compound; space group; case; functional; average volume per atom [Å3/atom]
Ni₈Si₁₆H; #44; nonmagnetic calculation; r²SCAN; 12.8
Pd₃Cl₈; #166; -; r²SCAN; 24.0